Computed values

According to r²SCAN, orthorhombic Ca2ScZn3 [#65] has a reflectivity at 450 nm of 51 %, a reflectivity at 550 nm of 46 %, a reflectivity at 633 nm of 51 % and a reflectivity at 650 nm of 52 %.